Computed values

Task: estimate the r2SCAN meta-GGA result for Nb4Fe5Si3 (space group R-3m).
Answer: largest atomic moment 2.27 μB, magnetisation 0.00 T, size of the spin polarisation at Fermi level 0.00 % and lead of parallel spins over the best other order -43.2 meV per magnetic atom

Q: What does r2SCAN+rVV10 give for CsTbTeI2 (space group Pnma)?
A: The density is 5.39 g/cm³ and the energy above competing phases is 10 meV/atom.